Computed values

formula	system	theory	remark	result
unpassivated Rh(111) surface	reaction H2O → OH* + H* (dissociative adsorption), 0.99 nm² surface cell	r2SCAN+rVV10	r2SCAN+rVV10's magnetism here may be an artefact	TS bond length of the H–O bond that is cleaved 1.52 angstrom; lower bound on the magnitude of the imaginary frequency at the transition state 961 cm^-1
OH-terminated amorphous Al2O3 (7.2 OH nm⁻²)	reaction C3H9OSi* + H2 → C3H10OSi + H* at a full inhibitor layer of chlorotrimethylsilane (bound by SiMe3Cl + H* → SiC3H9* + HCl; 2.7 per nm²), 1.11 nm² supercell	r2SCAN+rVV10	one patch of a glass that a learned potential made; the slab has a lower form	H–O separation at the saddle point for the bond that forms 1.16 angstrom; H–Al separation at the saddle point for the bond that forms 1.78 angstrom; transition-state distance of the cleaved H-H bond 1.11 angstrom; d_TS(O–Al) of the bond cleaved in the reaction 1.93 angstrom; lower bound on ν_imag of the transition state 971 cm^-1; zero-point energy correction to the transition-state energy relative to the separated reactants 0.15 eV
model SiOCH: methylated a-SiO2, 2.8 Si-CH3 nm⁻², 1.4 OH nm⁻²	reaction PhCOOH → C7H5O2* + H* (by O-H scission, opening one of the surface's Si-O bonds; PhCOOH = benzoic acid), 1.45 nm² supercell	r2SCAN+rVV10	one patch of a glass that a learned potential made; the slab may have a lower form	H–O separation at the saddle point for the bond that forms 1.01 angstrom; O–Si separation at the saddle point for the bond that forms 1.74 angstrom; d_TS(O–H) of the bond cleaved in the reaction 1.53 angstrom; d_TS(O–Si) of the bond cleaved in the reaction 2.27 angstrom; lower bound on ν_imag of the transition state 102 cm^-1
OH-terminated amorphous HfO2 (6.7 OH nm⁻²)	reaction PhSH → SPh* + H* (by S-H scission; PhSH = benzenethiol), 1.19 nm² supercell	r2SCAN+rVV10	one patch of a glass that a learned potential made	H–O separation at the saddle point for the bond that forms 1.32 angstrom; S–Hf separation at the saddle point for the bond that forms 2.77 angstrom; d_TS(S–H) of the bond cleaved in the reaction 1.55 angstrom; lower bound on ν_imag of the transition state 441 cm^-1